HgCa$_2$O$_2$I$_2$ in C2/m, monoclinic; DFT-r2SCAN; mean I-site bond distance (CN = 18): 3.780 Å